Computed values

With optB88-vdW//rev-vdW-DF2, we obtain for the reaction CH3NH2* → CH3NH* + H* on Ni/Si-terminated NiSi(010) (axes b < a < c) (remark: not checked against measurements) a reaction energy with each species adsorbed separately of -0.31 eV. Calculations on polar orthorhombic (Pca21) ZrO2 with Al on 6.25% of the cation sites and compensating vacancies on 1.56% of the O sites ((001) film at 0% biaxial strain, one quasi-random Zr30Al2O63 cell) with HSE06 on r2SCAN+rVV10 geometries (remark: not checked against measurements) yield a calculated band gap (counting any defect levels) of 5.15 eV. Calculations on the surface reaction CH3CH(CH3)CH2C(CH3)CH3_ads → CH3CH(CH3)CHC(CH3)CH3_ads + H_ads on single-crystal Ru(10-11) with optB88-vdW//rev-vdW-DF2 (remark: the same calculation in rev-vdW-DF2 missed its lab check) yield an activation energy (Ea) relative to the adsorbed reactant state of 0.14 eV. Calculations on S hopping between interstitial positions in diamond-cubic germanium (Fd-3m) (path: the lowest for long-range travel, charge 0) with DD-r2SCAN yield an activation energy for migration of 1.38 eV. Calculations on Rh(111) with adsorbed HN(CH3)2 with RPBE//rev-vdW-DF2 (remark: the same calculation in rev-vdW-DF2 missed its lab check) yield an adsorption energy E_ads (negative = bound) of -0.42 eV and a reaction energy to form it from the gases CH4, NH3 and H2 of 1.77 eV. With r2SCAN+rVV10, we obtain for NH3 adsorbed on α-cristobalite SiO2(101) with 4.9 × 10¹⁴ single silanols per cm² (coverage 0.61 per nm², intact) a slab deformation energy of 0.27 eV, an adsorbate deformation energy of 0.00 eV, a ΔE_int of the deformed adsorbate and slab of -0.99 eV, a nonlocal dispersion contribution to the adsorption energy of -0.08 eV, a change in zero-point vibrational energy on adsorption of 0.10 eV and a top harmonic vibrational wavenumber of the adsorbate of 3584 cm-1. Calculations on ScRuP (P-62m) (r2SCAN structure) with PBEsol + Boltzmann transport with a constant relaxation time (remark: the same calculation in r2SCAN missed its lab check on Hall coefficients for a constant mean free path; so anisotropic that a polycrystal's value can lie far from the mean) yield an ordinary low-field Hall coefficient RH for B ∥ a at 295 K (negative for electrons) of 0.393 ×10⁻¹⁰ m³/C, a low-field ordinary RH (295 K, H ∥ c) of 39.4 ×10⁻¹⁰ m³/C and a directionally averaged low-field Hall coefficient R0 at T = 295 K of 13.4 ×10⁻¹⁰ m³/C. With r2SCAN-D4//ωB97X-D3(BJ), we obtain for dissociative ionization of gaseous SnCl(NH2) into Sn(NH2) + Cl⁺ + 2 e⁻ by electron impact (remark: not checked against measurements) an Eth (thermochemical, 0 K) of 17.16 eV. Calculations on the reaction Ru(EtCp)(dmpd) → Ru(EtCp)* + dmpd* (Ru(EtCp)(dmpd) = (2,4-dimethylpentadienyl)(ethylcyclopentadienyl)ruthenium) at a full inhibitor layer of ethanol (bound by EtOH → C2H5O* + ½ H2; 6.7 per nm²), less one molecule per cell, on bare TiN(100) (1.78 nm² cell, gas at 10 Pa) with transition-state theory on r2SCAN+rVV10 (remark: not checked against measurements; from a constrained structure, not a true saddle; with estimated vibrations) yield a log10 A (s⁻¹), reaction from the adsorbed state, 250 °C of 13.6 and a base-10 logarithm of the unimolecular rate constant from the adsorbed state in s⁻¹ at 250 °C of -44.9. Calculations on Si-site Co in sinoite (disilicon dinitride oxide) (in its lowest form at each charge) with HSE06 (remark: the supercell may bias an open shell's anisotropy; not checked against measurements) yield a ΔE_form at ε_vol = -1.5% (hydrostatic), q = -1, EF at VBM of 132 meV, a ΔE_form at ε_vol = +1.5% (hydrostatic), q = -1, EF at VBM of -138 meV, a ΔE_form (-2% biaxial strain, (001) plane, q = -1, EF at VBM) of 296 meV, a ΔE_form (+2% biaxial strain, (001) plane, q = -1, EF at VBM) of -362 meV, a strain-induced shift in formation energy for charge state q = -1 with EF at the valence band maximum, uniaxial stress along [100], ε = -1% of 89 meV and a strain-induced shift in formation energy for charge state q = -1 with EF at the valence band maximum, uniaxial stress along [100], ε = +1% of -98 meV. Calculations on the gas-phase reaction CH3N(CH3)CHCHN(CH3)CH3 → 2 CH3N(CH)CH3 with rev-vdW-DF2//PBE0-D3(BJ) (remark: not checked against measurements) yield a heat of reaction, ΔH, at 298 K of 366.0 kJ/mol. With harmonic transition-state theory on r2SCAN+rVV10//rev-vdW-DF2, we obtain for the reaction Sc(cyclo[CCHCHCHCH])* → Sc* + cyclo[CCHCHCHCH]* on Al/Sc-terminated Al3Sc(111) precovered with 10.3 N per nm² (1.16 nm² cell) (remark: the same calculation in rev-vdW-DF2 missed its lab check on clean surfaces' barriers; the surface itself rearranges; the layer rearranges into a higher form than its reference, and a lower one may exist; the barrier may be far too high, as the path may not begin at the reactant's lowest pose; the saddle has no imaginary mode on a rigid slab; may include a further rebuilding of the surface) a log10 of the rate constant of the forward reaction in s⁻¹ at 200 °C of 0.6, a log10 of the rate constant of the forward reaction in s⁻¹ at 300 °C of 2.7 and a log10 of the rate constant of the forward reaction in s⁻¹ at 400 °C of 4.2. With r2SCAN + harmonic transition-state theory, we obtain for Ar migration by the interstitial mechanism in CuAl2 (I4/mcm) (in the slowest direction, within the (001) plane) (remark: not checked against measurements; the small cell strains the interstitial, raising its energy; the small cell strains the saddle, raising its energy; one saddle of the network is mostly a move of host atoms, with an assumed prefactor; most of the impurity would be trapped at vacancies, so a measured diffusivity would be lower) a log10 of the diffusion coefficient in m²/s at 100 °C of -33.2, a log10 of the diffusion coefficient in m²/s at 400 °C of -21.3, a log10 of the diffusion coefficient in m²/s at 800 °C of -15.9, an effective activation energy of diffusivity, −kB d(ln D)/d(1/T), at 400 °C of 1.97 eV and a log10 of the diffusion pre-exponential factor D0 (m²/s) at 400 °C of -6.6. Calculations on the gas-phase reaction MoOCl4 → MoOCl3 + Cl with a collision-limit estimate on r2SCAN-D4//PBE0-D3(BJ) (remark: not checked against measurements) yield a log10 of the upper-bound first-order rate constant (s⁻¹) in the high-pressure limit at 200 °C of -7.2, a log10 of the upper-bound first-order rate constant (s⁻¹) in the high-pressure limit at 300 °C of -2.8 and a log10 of the upper-bound first-order rate constant (s⁻¹) in the high-pressure limit at 400 °C of 0.2. Calculations on interstitial H atom in the vicinity of the a-ZrO2/a-Al2O3 interface (2.8 Å into the amorphous ZrO2 from interface 1, bonded to 1 O at charge +1, bonded to 2 Zr at charge -1) with HISS (remark: one site in one model; the H stays a proton, with its electrons on the stack's own atoms; its depth differs with its charge; the same calculation in HSE06 missed its lab check) yield an effective Hubbard correlation energy U of the defect at charge 0 of -1.63 eV. Calculations on Na hopping between interstitial positions in wurtzite zinc oxide (path: the lowest for long-range travel within one plane, charge +1) with r2SCAN (remark: not checked against measurements) yield an activation energy for migration of 0.93 eV. With r2SCAN on r2SCAN+rVV10 geometries, we obtain for the adsorbed product of the step O-H* + TiCl4 → O-TiCl3* + HCl on amorphous InGaZnO4 with 6.9 OH per nm² (coverage 0.86 per nm²) (remark: one small patch, and a learned potential made the glass; the surface is metastable, as it has a lower form; the product may have lower forms) an adsorbate-induced vacuum level shift relative to the adsorbate-free surface of 0.72 eV. With r2SCAN+rVV10, we obtain for a C atom (bonded to H and 2 C, and to Co of the surface; C-C 1.42 to 1.44 Å, C-surface Co 2.04 Å; one of 3 alike) of intact adsorbed aniline on bare Co(0001) (coverage 1.19 per nm²) an interatomic distance between bonded C and H atoms of 1.08 Å and a height h above the top non-H atom of the adsorbate-free slab of 2.2 Å. With r2SCAN, we obtain for an O atom (bonded to 2 In and 1 Zn at 1.94 to 2.07 Å) in amorphous In-Ga-Zn oxide (In:Ga:Zn = 10:1:1) (defect-free, quenched sample 3) (remark: such values missed their lab check; a learned potential made the glass; the sign means little, as η is near 1) an oxygen-17 quadrupolar coupling C_Q of 3.61 MHz and a ηQ of 0.99. Calculations on D022 TaPd3 (I4/mmm) with r2SCAN (remark: not checked against measurements) yield a combined area of the spin-up and spin-down Fermi surfaces of 20.4 Å⁻², an average carrier speed at the Fermi level of 6.35 ×10⁵ m/s and a Fermi-level DOS per atom of 0.330 states/(eV atom). With r2SCAN, we obtain for an O atom (bonded to 4 In; 3.01 Å from the defect) at an O vacancy holding one H (charge +1; as H on metal; the missing O was bonded to 3 In and 1 Zn; nearest metals Zn at 1.7 Å, In at 2.2 Å, In at 2.5 Å, In at 2.6 Å and In at 3.4 Å) in amorphous phase of In-Ga-Zn-O with 3:1:2 cation stoichiometry (remark: not checked against measurements; a learned potential made the glass; includes a lasting rearrangement of the glass; without the cell's charged background, about 0.2 eV higher per unit of positive charge; with the core hole its sign may differ) an initial-state O 1s binding energy relative to the average for oxygen in the defect-free film of 0.45 eV and an O 1s binding energy shift in the initial-state approximation, relative to the same atom without the defect of 0.08 eV. With r2SCAN ΔSCF, we obtain for an O atom (bonded to 2 Hf at 2.10 to 2.20 Å and 2 Ti at 2.23 to 2.41 Å; 2.3 Å from the defect's centre; 1.5 Å into the orthorhombic Hf0.5Zr0.5O2 from the electrode's outer plane that the polarization points towards) at a Ti vacancy (in the electrode's outer plane that the polarization points towards) in a stack of orthorhombic Hf0.5Zr0.5O2 slab between the (111) surfaces of two TiN electrodes, with a further 5.6 O atoms per square nanometre (remark: atoms' shifts narrowly missed their lab check; one small model of the interface; the oxide has a head-to-head domain wall; the shift's zero is unsure by a few tenths of an eV) a core-level O 1s binding-energy shift (relative to the mean line 3 to 5.5 Å from the metal in the orthorhombic Hf0.5Zr0.5O2 without the defect) of -0.46 eV. Calculations on the P21/c monoclinic phase of HfO2 with Ti dopants occupying 25% of cation sites (stress-free, one quasi-random Hf24Ti8O64 cell) with HSE06 (remark: not checked against measurements) yield an ε∞ (mean) of 4.62. With r2SCAN, we obtain for an unsupported (111) film with a thickness of 0.56 nm, made of PtAl (P2_13) (8 atomic layers, unlike faces with the top one Pt-terminated and cut 0.87 Å above the next Al layer, 300 K, current along [1-21]) (remark: not checked against measurements) a G_ball/W of 3.27 G₀/nm, a G_ballistic/A of 0.450 ×10¹⁵ S/m², a ballistic G/A as a fraction of the bulk value of 2.25 and an electrical conductivity normalized to the bulk value for the same constant relaxation time of 1.76.